First-principles data

compound, space group, system, functional, remark, result
AuNi5, "Cmmm, No. 65", -, DFT-PBEsol, -, unit-cell parameter a 3.590 angstrom; b 10.72 angstrom; c 3.591 angstrom; mass per unit volume 11.79 g/cc; average nearest-neighbor distance 2.463 angstrom; average distance between Au and its 12 nearest neighbours 2.571 angstrom
ZnHg3Se4(100), "I-42m, No. 121", t_film = 12.0 Å, DFT (LDA), -, EA 5.4 eV
Sn3Ge3Si, "P1, No. 1", "neutral Ge vacancy (site 1 of 6), simulation box of 42 atoms", DFT (LDA), -, N(E) within ~0.4 eV of EF 0.202 states/eV per atom
GaPt2Ti2Sb, "I-42d, No. 122", -, DFT-PBEsol, doubtful, electron effective mass m* 0.61 m0
AlInPd2(110), "P4/mmm, No. 123", t_film = 17.3 Å, DFT (LDA), -, calculated band gap 0.0 eV
Hg2Cd3SeTe4(11-20), "R3m, No. 160", t_film = 4.5 Å, PET-OMAD-S (machine-learned potential), -, surface energy σ 0.2 J/m2
SiGe3O8, "P2_12_12, No. 18", -, DFT-r2SCAN, -, volume 15 Å3/atom
MnMgTeO6, "P312, No. 149", "neutral O vacancy, simulation box of 27 atoms", sX-LDA, not the ground state, calculated widest band gap in the vicinity of the Fermi level 1.403 eV; calculated energy separation between the highest filled and lowest empty states 1.403 eV; net spin magnetic moment per cell 9 μ_B; largest local magnetic moment (spin contribution) 3.912 μ_B
Ga4Al2AsSb5, C2, -, HSE12s, -, calculated band gap 1.2 eV
SnGa2Y5, "Fmmm, No. 69", "substitutional In on the Sn site, sublattice concentration 1/4", DFT-r2SCAN, -, N(E) within ~0.4 eV of EF 0.879 states/eV per atom
stannite CdCu2GeSe4, -, "substitutional Sn on the Se site, sublattice concentration 1/16", DFT-PBEsol, -, calculated energy separation between the highest filled and lowest empty states 0.000 eV
Ag2GeS3, Cm, "Ru substituting for Ag, 1 in 12", DFT-PBEsol, -, calculated energy separation between the highest filled and lowest empty states 0.000 eV
WSi3C4(010), "Cm, No. 8", t_film = 6.2 Å, DFT-PBEsol, doubtful: the gap is so narrow that the bands may be crossed or inverted, calculated lowest direct bandgap 0.119 eV
RuRbCl6, "R-3m, No. 166", "substitutional Br on the Cl site, sublattice concentration 1/24", DFT-PBEsol, -, calculated widest band gap in the vicinity of the Fermi level 0.405 eV; calculated energy separation between the highest filled and lowest empty states 0.405 eV
Al3NiFe4, "Cmmm, No. 65", -, DFT (LDA), doubtful: the cell and its end members may not have kept one structure, formation energy referenced to the Cmmm phases of Fe5Al3 and Ni5Al3 112.0 meV per atom
Sc6Se5S, "C2/m, No. 12", -, DFT-r2SCAN, -, minimum distance between any two atoms 2.465 angstrom